Relaxed structures from a DFT study of chd adsorbed on Mo(110) precovered with 3.6 PF3 per nm²

They can include metastable forms and reference structures, such as a clean host or a free molecule. Learned potentials proposed many of the starting structures, and made any amorphous part.

A slab (C6F12H8Mo64P4), relaxed in rev-vdW-DF2 with the first 32 atoms held:
94
Lattice="10.9074 0 0 -3.6358 10.2836 0 0 0 25" pbc="T T F"
Mo 0 0 6
Mo 2.727 0 6
Mo 5.454 0 6
Mo 8.181 0 6
Mo -0.909 2.571 6
Mo 1.818 2.571 6
Mo 4.545 2.571 6
Mo 7.272 2.571 6
Mo -1.818 5.142 6
Mo 0.909 5.142 6
Mo 3.636 5.142 6
Mo 6.363 5.142 6
Mo -2.727 7.713 6
Mo 0 7.713 6
Mo 2.727 7.713 6
Mo 5.454 7.713 6
Mo 0.909 1.285 8.226
Mo 3.636 1.285 8.226
Mo 6.363 1.285 8.226
Mo 9.089 1.285 8.226
Mo 0 3.856 8.226
Mo 2.727 3.856 8.226
Mo 5.454 3.856 8.226
Mo 8.181 3.856 8.226
Mo -0.909 6.427 8.226
Mo 1.818 6.427 8.226
Mo 4.545 6.427 8.226
Mo 7.272 6.427 8.226
Mo -1.818 8.998 8.226
Mo 0.909 8.998 8.226
Mo 3.636 8.998 8.226
Mo 6.363 8.998 8.226
Mo 0.013 0.012 10.43
Mo 1.818 2.58 10.434
Mo 7.277 2.568 10.414
Mo 2.728 0.004 10.466
Mo 4.546 2.571 10.496
Mo 9.985 2.58 10.474
Mo 0.905 5.125 10.454
Mo 6.378 5.122 10.474
Mo -1.819 5.159 10.459
Mo 3.641 5.168 10.453
Mo -0.004 7.708 10.491
Mo 2.732 7.725 10.453
Mo 5.461 7.696 10.459
Mo 8.165 7.714 10.493
Mo 1.801 10.259 10.454
Mo 4.561 10.275 10.505
Mo 0.894 1.282 12.555
Mo 3.654 1.264 12.624
Mo 9.052 1.279 12.626
Mo -0.006 3.839 12.612
Mo 5.453 3.858 12.624
Mo -0.913 6.416 12.61
Mo 4.53 6.399 12.564
Mo -1.818 9.022 12.648
Mo 0.913 9.007 12.615
Mo 3.632 8.98 12.627
Mo 6.351 1.258 12.669
Mo 2.696 3.816 12.655
Mo 8.184 3.897 12.671
Mo 1.821 6.445 12.694
Mo 7.282 6.444 12.682
Mo 6.34 8.955 12.745
C -3.133 10.11 14.447
H 0.886 0.872 14.627
H -1.419 8.644 14.588
C 6.309 10.124 14.642
C 6.512 7.699 14.774
C 5.617 8.872 14.805
H 9.469 0.792 14.942
P 2.592 3.184 14.9
P 6.157 1.072 15.004
P 8.569 4.174 14.96
H 5.973 6.768 15.023
P 1.639 6.914 14.994
H 4.602 8.836 15.207
C -2.303 9.081 15.192
F 3.057 1.674 15.319
F -1.222 5.202 15.504
F 0.489 7.853 15.609
F 5.127 0.059 15.676
F 1.225 3.078 15.726
H 8.369 7.007 15.725
C 7.753 7.908 15.665
F 2.841 7.629 15.778
F 7.379 0.638 15.944
F 5.769 2.344 15.879
F 9.038 2.965 15.898
F 3.435 3.911 16.027
F 7.422 4.685 15.952
H -1.733 9.558 16.007
F 1.427 5.766 16.069
H 7.396 8.113 16.691

A slab (C6F12H8Mo64P4), relaxed in rev-vdW-DF2 with the first 32 atoms held:
94
Lattice="10.9074 0 0 -3.6358 10.2836 0 0 0 25" pbc="T T F"
Mo 0 0 6
Mo 2.727 0 6
Mo 5.454 0 6
Mo 8.181 0 6
Mo -0.909 2.571 6
Mo 1.818 2.571 6
Mo 4.545 2.571 6
Mo 7.272 2.571 6
Mo -1.818 5.142 6
Mo 0.909 5.142 6
Mo 3.636 5.142 6
Mo 6.363 5.142 6
Mo -2.727 7.713 6
Mo 0 7.713 6
Mo 2.727 7.713 6
Mo 5.454 7.713 6
Mo 0.909 1.285 8.226
Mo 3.636 1.285 8.226
Mo 6.363 1.285 8.226
Mo 9.089 1.285 8.226
Mo 0 3.856 8.226
Mo 2.727 3.856 8.226
Mo 5.454 3.856 8.226
Mo 8.181 3.856 8.226
Mo -0.909 6.427 8.226
Mo 1.818 6.427 8.226
Mo 4.545 6.427 8.226
Mo 7.272 6.427 8.226
Mo -1.818 8.998 8.226
Mo 0.909 8.998 8.226
Mo 3.636 8.998 8.226
Mo 6.363 8.998 8.226
Mo 0.016 0.013 10.428
Mo 1.826 2.595 10.449
Mo 6.397 5.146 10.448
Mo 5.46 0.004 10.466
Mo 4.535 2.559 10.461
Mo 7.255 2.562 10.452
Mo 9.985 2.586 10.481
Mo 0.903 5.116 10.461
Mo 3.639 5.136 10.494
Mo 9.083 5.157 10.464
Mo -0.017 7.694 10.459
Mo 2.727 7.733 10.45
Mo 5.455 7.699 10.457
Mo 8.163 7.726 10.496
Mo -0.901 10.275 10.475
Mo 4.563 10.274 10.491
Mo 0.902 1.283 12.555
Mo 3.63 1.302 12.6
Mo 6.377 1.284 12.638
Mo 9.029 1.264 12.612
Mo -0.012 3.826 12.619
Mo 2.694 3.838 12.644
Mo -0.922 6.445 12.596
Mo 4.522 6.421 12.565
Mo 3.641 8.967 12.629
Mo 5.449 3.844 12.664
Mo 8.173 3.89 12.696
Mo 1.791 6.388 12.668
Mo 7.285 6.443 12.667
Mo -1.825 9.016 12.658
Mo 0.96 9.025 12.693
Mo 6.341 8.955 12.744
C -3.163 10.148 14.463
H 0.861 0.916 14.645
H -1.433 8.709 14.632
C 6.271 10.146 14.624
P 1.196 10.135 14.693
C 6.497 7.734 14.766
C 5.583 8.888 14.792
H 9.398 0.805 14.904
P 8.788 3.639 14.93
P 4.726 4.027 14.871
P 1.384 6.471 14.99
H 5.981 6.792 14.983
F 6.123 0.804 15.088
F 3.713 1.042 15.076
F 3.181 3.583 15.152
H 4.553 8.845 15.177
C -2.337 9.12 15.219
F -0.568 3.346 15.326
F 0.026 7.065 15.617
F 4.603 5.404 15.689
H 8.351 7.023 15.678
C 7.732 7.927 15.658
F 8.207 2.492 15.881
F 1.323 5.159 15.879
F 2.398 7.252 15.937
F 8.602 4.81 16.001
F 5.336 3.223 16.094
H -1.799 9.595 16.056
F 1.093 9.547 16.177
H 7.378 8.089 16.693

A slab (C6F12H8Mo64P4), relaxed in rev-vdW-DF2 with the first 32 atoms held:
94
Lattice="10.9074 0 0 -3.6358 10.2836 0 0 0 25" pbc="T T F"
Mo 0 0 6
Mo 2.727 0 6
Mo 5.454 0 6
Mo 8.181 0 6
Mo -0.909 2.571 6
Mo 1.818 2.571 6
Mo 4.545 2.571 6
Mo 7.272 2.571 6
Mo -1.818 5.142 6
Mo 0.909 5.142 6
Mo 3.636 5.142 6
Mo 6.363 5.142 6
Mo -2.727 7.713 6
Mo 0 7.713 6
Mo 2.727 7.713 6
Mo 5.454 7.713 6
Mo 0.909 1.285 8.226
Mo 3.636 1.285 8.226
Mo 6.363 1.285 8.226
Mo 9.089 1.285 8.226
Mo 0 3.856 8.226
Mo 2.727 3.856 8.226
Mo 5.454 3.856 8.226
Mo 8.181 3.856 8.226
Mo -0.909 6.427 8.226
Mo 1.818 6.427 8.226
Mo 4.545 6.427 8.226
Mo 7.272 6.427 8.226
Mo -1.818 8.998 8.226
Mo 0.909 8.998 8.226
Mo 3.636 8.998 8.226
Mo 6.363 8.998 8.226
Mo 6.372 5.147 10.443
Mo -2.724 7.733 10.45
Mo 2.717 7.717 10.407
Mo 7.273 10.264 10.446
Mo 2.734 0.001 10.485
Mo 5.47 0.006 10.461
Mo 8.195 0.009 10.464
Mo -0.909 2.576 10.489
Mo 1.835 2.589 10.453
Mo 4.549 2.554 10.454
Mo 7.26 2.568 10.459
Mo 0.896 5.125 10.459
Mo 3.642 5.147 10.479
Mo 9.071 5.154 10.494
Mo -0.009 7.689 10.45
Mo 5.462 7.711 10.493
Mo 3.627 1.314 12.625
Mo 6.379 1.3 12.624
Mo 9.102 1.278 12.586
Mo 2.745 3.842 12.599
Mo 0.026 3.869 12.638
Mo -0.926 6.443 12.607
Mo 4.523 6.429 12.615
Mo -1.808 8.98 12.617
Mo 6.415 8.976 12.64
Mo 0.916 1.268 12.658
Mo 8.179 3.813 12.68
Mo 5.46 3.865 12.653
Mo 1.779 6.38 12.671
Mo 7.278 6.408 12.732
Mo 0.911 9.01 12.654
Mo 3.646 9.018 12.652
H 8.88 3.562 14.483
C 6.601 3.184 14.612
C 5.713 5.492 14.609
C 5.453 4.068 14.805
P 1.383 5.599 14.812
P 4.396 9.126 14.842
H 6.396 2.124 14.887
C 7.062 6.016 14.898
H 4.848 6.142 14.876
P 0.574 9.513 14.915
P 0.718 1.317 15.006
F 0.235 4.423 15.097
F 6.033 9 15.085
C 7.937 3.665 15.171
F 3.896 0.781 15.31
H 4.559 3.732 15.334
H 7.058 7.042 15.291
F 10.258 1.776 15.71
F 2.5 4.876 15.719
C 7.899 5.078 15.745
F -0.618 8.863 15.737
F 7.9 0.124 15.788
F 0.883 0.013 15.892
F 1.667 2.236 15.884
H 8.275 2.936 15.923
H 8.922 5.461 15.872
F 0.845 6.504 16.017
F 4.064 8.054 15.977
F 1.656 9.341 16.066
H 7.45 5.016 16.758

A slab (C6F12H8Mo64P4), relaxed in rev-vdW-DF2 with the first 32 atoms held:
94
Lattice="10.9074 0 0 -3.6358 10.2836 0 0 0 25" pbc="T T F"
Mo 0 0 6
Mo 2.727 0 6
Mo 5.454 0 6
Mo 8.181 0 6
Mo -0.909 2.571 6
Mo 1.818 2.571 6
Mo 4.545 2.571 6
Mo 7.272 2.571 6
Mo -1.818 5.142 6
Mo 0.909 5.142 6
Mo 3.636 5.142 6
Mo 6.363 5.142 6
Mo -2.727 7.713 6
Mo 0 7.713 6
Mo 2.727 7.713 6
Mo 5.454 7.713 6
Mo 0.909 1.285 8.226
Mo 3.636 1.285 8.226
Mo 6.363 1.285 8.226
Mo 9.089 1.285 8.226
Mo 0 3.856 8.226
Mo 2.727 3.856 8.226
Mo 5.454 3.856 8.226
Mo 8.181 3.856 8.226
Mo -0.909 6.427 8.226
Mo 1.818 6.427 8.226
Mo 4.545 6.427 8.226
Mo 7.272 6.427 8.226
Mo -1.818 8.998 8.226
Mo 0.909 8.998 8.226
Mo 3.636 8.998 8.226
Mo 6.363 8.998 8.226
Mo 8.191 0.015 10.449
Mo 6.361 5.143 10.445
Mo -2.723 7.713 10.413
Mo 2.732 7.716 10.409
Mo 7.279 10.255 10.444
Mo 2.737 0.02 10.453
Mo -0.906 2.574 10.489
Mo 1.826 2.588 10.459
Mo 4.538 2.558 10.456
Mo 7.258 2.571 10.457
Mo 0.896 5.126 10.465
Mo 3.629 5.144 10.487
Mo 9.076 5.161 10.493
Mo -0.002 7.711 10.488
Mo 5.462 7.703 10.486
Mo 1.831 10.279 10.476
Mo 3.642 1.28 12.602
Mo 6.351 1.296 12.623
Mo 9.098 1.254 12.575
Mo 2.754 3.825 12.638
Mo -0.014 3.867 12.615
Mo 5.456 3.868 12.646
Mo -0.919 6.428 12.635
Mo 1.799 6.433 12.641
Mo 4.56 6.462 12.637
Mo 0.921 9.012 12.629
Mo 6.394 8.987 12.599
Mo 0.935 1.276 12.672
Mo 8.159 3.819 12.674
Mo 7.274 6.424 12.727
Mo -1.799 8.994 12.66
Mo 3.659 9.017 12.652
H 8.886 3.674 14.448
C 6.611 3.324 14.638
C 5.834 5.679 14.608
C 5.508 4.264 14.789
P 0.469 1.839 14.874
H 6.353 2.296 14.947
P 2.009 5.8 14.869
C 7.19 6.14 14.925
H 5.021 6.387 14.878
P -1.383 8.995 14.976
P 3.734 9.372 14.974
F 2.505 4.226 15.089
F -0.026 3.374 15.191
C 7.967 3.754 15.166
H 7.211 7.167 15.312
H 4.625 3.977 15.358
F 7.588 0.544 15.618
F 10.209 1.173 15.731
F -0.853 7.675 15.703
F -0.335 9.984 15.657
C 7.993 5.16 15.757
H 8.313 3.001 15.892
H -1.874 5.493 15.877
F 0.843 5.7 15.94
F 3.079 6.359 15.916
F 4.841 8.668 15.892
F 2.482 9.013 15.891
F 1.545 1.838 16.041
F -2.569 9.236 16.022
H 7.553 5.109 16.773

A slab (C6F12H8Mo64P4), relaxed in rev-vdW-DF2 with the first 32 atoms held:
94
Lattice="10.9074 0 0 -3.6358 10.2836 0 0 0 25" pbc="T T F"
Mo 0 0 6
Mo 2.727 0 6
Mo 5.454 0 6
Mo 8.181 0 6
Mo -0.909 2.571 6
Mo 1.818 2.571 6
Mo 4.545 2.571 6
Mo 7.272 2.571 6
Mo -1.818 5.142 6
Mo 0.909 5.142 6
Mo 3.636 5.142 6
Mo 6.363 5.142 6
Mo -2.727 7.713 6
Mo 0 7.713 6
Mo 2.727 7.713 6
Mo 5.454 7.713 6
Mo 0.909 1.285 8.226
Mo 3.636 1.285 8.226
Mo 6.363 1.285 8.226
Mo 9.089 1.285 8.226
Mo 0 3.856 8.226
Mo 2.727 3.856 8.226
Mo 5.454 3.856 8.226
Mo 8.181 3.856 8.226
Mo -0.909 6.427 8.226
Mo 1.818 6.427 8.226
Mo 4.545 6.427 8.226
Mo 7.272 6.427 8.226
Mo -1.818 8.998 8.226
Mo 0.909 8.998 8.226
Mo 3.636 8.998 8.226
Mo 6.363 8.998 8.226
Mo 0.016 0.012 10.429
Mo 1.82 2.58 10.429
Mo 7.274 2.568 10.41
Mo 2.731 0.002 10.467
Mo 4.547 2.571 10.493
Mo 9.986 2.58 10.471
Mo 0.901 5.124 10.456
Mo 6.376 5.125 10.473
Mo -1.821 5.16 10.463
Mo 3.642 5.167 10.452
Mo -0.006 7.706 10.498
Mo 2.729 7.726 10.457
Mo 5.459 7.697 10.46
Mo 8.168 7.713 10.499
Mo 1.799 10.255 10.453
Mo 4.559 10.276 10.501
Mo 0.908 1.281 12.553
Mo 3.658 1.266 12.621
Mo 9.059 1.287 12.617
Mo 0 3.832 12.605
Mo 5.45 3.86 12.624
Mo -0.92 6.405 12.634
Mo 4.536 6.404 12.572
Mo 0.91 9.012 12.628
Mo 3.634 8.995 12.631
Mo 6.362 1.276 12.663
Mo 2.699 3.817 12.651
Mo 8.189 3.905 12.664
Mo 1.833 6.448 12.681
Mo 7.259 6.449 12.681
Mo -1.823 9.018 12.658
Mo 6.336 8.961 12.739
C -3.123 10.135 14.444
H 0.927 0.886 14.631
H -1.517 8.547 14.604
C 6.313 10.196 14.594
C 6.424 7.774 14.815
C 5.565 8.973 14.773
H 9.503 0.885 14.882
P 2.602 3.25 14.917
P 8.668 4.386 14.882
P 6.249 1.321 15.012
P 1.712 6.994 14.962
H 5.86 6.862 15.072
H 4.542 8.996 15.163
C -2.343 9.085 15.212
F -1.226 5.613 15.264
F 3.088 1.771 15.395
F 0.698 8.125 15.506
F 1.229 3.16 15.731
C 7.635 8 15.742
F 5.338 0.302 15.823
F 5.777 2.639 15.771
F 2.985 7.557 15.759
F 7.541 1.094 15.935
F 9.364 3.341 15.872
F 7.549 4.83 15.94
H 8.194 7.08 15.92
F 3.41 4.05 16.02
H -1.724 9.55 15.998
F 1.317 5.928 16.069
H 7.244 8.324 16.724
